DFT results

[r²SCAN+rVV10//rev-vdW-DF2] dissociation of adsorbed N2H4 into 2 adsorbed NH2 on Mo(110) at an O precoverage of 10.7 nm⁻², slab area 1.12 × 10⁻¹⁴ cm² per cell (remark: the same calculation in rev-vdW-DF2 missed its lab check on clean surfaces' barriers; the layer has a lower arrangement that the search missed; any barrier to entering the layer is left out): transition-state energy referenced to the vapor-phase reactant = -1.07 eV
[optB88-vdW//rev-vdW-DF2] Cl scission step SiCl3OC(CH3)(CHC(CH3)(O))* → SiCl2OC(CH3)(CHC(CH3)(O))* + Cl* on the Si termination of NiSi2(111) (remark: the same calculation in rev-vdW-DF2 missed its lab check): transition-state energy referenced to the vapor-phase reactant = -0.88 eV
[RPBE//rev-vdW-DF2] elementary step Al(C2H5)3* → Al(C2H5)2* + C2H5* on NiAl(110) with mixed Al/Ni termination: transition-state energy referenced to the vapor-phase reactant = 0.42 eV
[RPBE//rev-vdW-DF2] the reaction Ru(tmm)(CO)3* → Ru(CO)3* + tmm* on Ru(0001) precovered with 3.8 NH per nm², 1.59 nm² cell, tmm: trimethylenemethane (remark: the barrier may be too high, as the path starts above the reactants' lowest state; DFT didn't follow the whole path): transition-state energy referenced to the vapor-phase reactant = 0.47 eV
[RPBE//rev-vdW-DF2] SiCl3N(CH3)2* dissociation to N(CH3)2* + SiCl3* on Si-terminated MoSi2(112) (tetragonal phase) (remark: a lower path, on which other bonds change too, may exist; only an estimate, as no saddle converged): transition-state energy referenced to the vapor-phase reactant = 1.30 eV
[optB88-vdW//rev-vdW-DF2] reaction AlH2(Cp)* → AlH(Cp)* + H* on Al-terminated γ-TiAl(110) (remark: the same calculation in rev-vdW-DF2 missed its lab check; the saddle has no imaginary mode on a rigid slab; the path may not begin at the reactant's pose): transition-state energy referenced to the vapor-phase reactant = -1.95 eV
[optB88-vdW//rev-vdW-DF2] reaction Rh(C2H4)2(Cp)* → Rh(cyclo[CCHCHCHCH])(C2H4)2* + H* on Rh(111) precovered with 1.9 (Cp) per nm², slab area 1.57 × 10⁻¹⁴ cm² per cell (remark: the same calculation in rev-vdW-DF2 missed its lab check on clean surfaces' barriers; any barrier to entering the layer is left out): transition-state energy referenced to the vapor-phase reactant = -0.60 eV
[RPBE//rev-vdW-DF2] bond scission in Al(C2H5)3* to give Al(C2H5)2* and C2H5* on Al-terminated Al3Ti(110) with a pre-existing I adlayer of 6.4 atoms per nm², slab area 1.4 × 10⁻¹⁴ cm² per cell (remark: the barrier may be too high, as the path starts above the reactants' lowest state): transition-state energy referenced to the vapor-phase reactant = 3.70 eV
[optB88-vdW//rev-vdW-DF2] the reaction Co(CH2CHCH2)(CO)3* → Co(CH2CHCH)(CO)3* + H* on Co/Si-terminated CoSi(100) precovered with 14.1 Si per nm², 1.56 nm² cell (remark: the same calculation in rev-vdW-DF2 missed its lab check on clean surfaces' barriers; the surface itself rearranges): transition-state energy referenced to the vapor-phase reactant = 0.01 eV
[RPBE//rev-vdW-DF2] reaction Co(iPr-amd)2* → Co(CH3CH(CH2)NC(CH3)NCH(CH3)CH3)(iPr-amd)* + H* on Al/Co-terminated CoAl(110), iPr-amd: N,N'-diisopropylacetamidinate (remark: may be bound too weakly, as this method favours another spin): transition-state energy referenced to the vapor-phase reactant = 2.16 eV
[RPBE//rev-vdW-DF2] reaction Pt(CH3)3(Cp)* → Pt(cyclo[CCHCHCHCH])(CH3)3* + H* on Si-terminated PtSi(011) (axes b < a < c): transition-state energy referenced to the vapor-phase reactant = 1.08 eV
[RPBE//rev-vdW-DF2] *CH3CH(CH3)NCHCH3 → *CH3CH(CH3)NCCH3 + *H on CoSi2(111) (Si-terminated) (remark: the barrier may be too low, as DFT didn't follow the whole path): transition-state energy referenced to the vapor-phase reactant = 0.56 eV
[RPBE//rev-vdW-DF2] reaction Cu(dmap)2* → Cu(dmap)* + dmap* on Al-terminated θ-CuAl2(001) precovered with 15.9 Al per nm², 1.83 nm² cell, dmap: 1-dimethylamino-2-propoxide (remark: the surface itself rearranges): transition-state energy referenced to the vapor-phase reactant = -2.33 eV, change in apparent activation energy relative to the clean surface, both measured from the gas phase = 0.17 eV
[RPBE//rev-vdW-DF2] surface reaction Si2Cl6(a) → SiCl2SiCl3(a) + Cl(a) on the Si termination of TiSi(210) (unit cell axes b < c < a) (remark: DFT didn't follow the whole path; the saddle is mainly another motion than the bond's breaking): transition-state energy referenced to the vapor-phase reactant = 0.82 eV
[RPBE//rev-vdW-DF2] the reaction SiCl2F2* → SiCl2F* + F* on Si-terminated TaSi2(10-12) (remark: the saddle is mainly another motion than the bond's breaking): transition-state energy referenced to the vapor-phase reactant = 1.06 eV
[RPBE//rev-vdW-DF2] dissociation of adsorbed SiBr3CH3 into adsorbed SiBr3 and CH3 on Si-terminated C49 TiSi2(021) (lattice parameters a < c < b): transition-state energy referenced to the vapor-phase reactant = 2.03 eV
[rev-vdW-DF2] elementary step HCHO* → CH2* + O* on F-covered Ir(111) with 13.6 preadsorbed F atoms per nm², slab area 1.03 × 10⁻¹⁴ cm² per cell (remark: this method missed its lab check on clean surfaces' barriers; the barrier may be too high, as the path starts above the reactants' lowest state; any barrier to entering the layer is left out): transition-state energy referenced to the vapor-phase reactant = -0.19 eV
[r²SCAN+rVV10//rev-vdW-DF2] the reaction SiH3OC(CH3)(CHC(CH3)(O))* → acac* + SiH3* on Cu(111), acac: acetylacetonate (remark: the same calculation in rev-vdW-DF2 missed its lab check; it probably has a faster way to split): transition-state energy referenced to the vapor-phase reactant = -0.76 eV
[RPBE//rev-vdW-DF2] Cl-transfer step from adsorbed SiCl(CH3)3 to the Ni(111) surface, SiCl(CH3)3* → Si(CH3)3* + Cl*: transition-state energy referenced to the vapor-phase reactant = 1.41 eV
[optB88-vdW//rev-vdW-DF2] reaction NiCp2* → Ni(Cp)* + (Cp)* on Ni/Si-terminated NiSi(111) precovered with 1.9 (Cp) per nm², slab area 1.54 × 10⁻¹⁴ cm² per cell (remark: the same calculation in rev-vdW-DF2 missed its lab check on clean surfaces' barriers; any barrier to entering the layer is left out; DFT didn't follow the whole path): transition-state energy referenced to the vapor-phase reactant = -0.33 eV
[RPBE//rev-vdW-DF2] SiI3OC(CH3)(CHC(CH3)(O))* → acac* + SiI3* on the Ru/Si-terminated (110) surface of CsCl-type RuSi, acac: acetylacetonate (remark: it probably has a faster way to split; only an estimate, as no saddle converged): transition-state energy referenced to the vapor-phase reactant = 1.54 eV
[r²SCAN+rVV10//rev-vdW-DF2] reaction Al(CH3CH(CH2)CH3)2(CH3O)* → Al(CH3CH(CH2)CH3)(CH3O)* + CH3CH(CH2)CH3* on Al-terminated Al3Ta(110) (remark: the same calculation in rev-vdW-DF2 missed its lab check; the path may not begin at the reactant's pose; the top lies below the separated reactants or products): transition-state energy referenced to the vapor-phase reactant = -2.42 eV
[rev-vdW-DF2] decomposition of surface-bound SiI3N(CH3)2 to surface-bound N(CH3)2 and SiI3 on silicon-terminated Mo3Si(110) (remark: this method missed its lab check): transition-state energy referenced to the vapor-phase reactant = -1.23 eV
[RPBE//rev-vdW-DF2] decomposition of surface-bound SiBr3CH3 to surface-bound SiBr3 and CH3 on silicon-terminated NbSi2(10-12) (remark: only an estimate, as no saddle converged; further bonds break past the saddle): transition-state energy referenced to the vapor-phase reactant = 2.19 eV